DFT results

initially bare Al(100), then modified (added Cl: 12.6 per nm²), recoil ejection of AlCl from the surface, kick along the outward normal to the group fragment of 1 Al and 1 Cl as a whole with ligands that it shared with its neighbours, which has 4 Al-Al and 1 Cl-Al bonds to the surface and whose Al lies 3.74 Å below the highest atom, 1.27 nm² cell at 0 K, one trajectory after a recoil of 5.922 eV / r2SCAN molecular dynamics / kinetic energy of the fragment of 1 Al and 1 Cl along the normal (at 13.66 fs) 5.03 eV / kinetic energy of the fragment of 1 Al and 1 Cl along the normal (at 27.33 fs) 3.91 eV / kinetic energy of the fragment of 1 Al and 1 Cl along the normal (at 40.22 fs) 3.27 eV / kinetic energy of the fragment of 1 Al and 1 Cl along the normal (at 59.1 fs) 2.71 eV / kinetic energy of the fragment of 1 Al and 1 Cl along the normal (at 74.43 fs) 2.43 eV / kinetic energy of the fragment of 1 Al and 1 Cl along the normal (at 94.52 fs) 2.15 eV